{"compound": "amorphous InGaZnO4", "system": "Zn atom (bonded to 4 O; 3.28 Å from the defect) at an O vacancy holding two H (charge 0; as two H on metals; the missing O was bonded to 1 Ga and 2 Zn; nearest metals Zn at 1.5 Å, Zn at 2.7 Å, Zn at 2.8 Å, Zn at 3.5 Å and Ga at 3.5 Å)", "method": "r2SCAN", "remark": "not checked against measurements; a learned potential made the glass; the structure isn't a minimum in HSE06; includes a lasting rearrangement of the glass; with the core hole its sign may differ", "initial-state Zn 1s binding-energy shift (relative to its element's mean in the defect-free film) [eV]": 0.02, "initial-state Zn 1s binding-energy shift (relative to the same atom without the defect) [eV]": -0.25}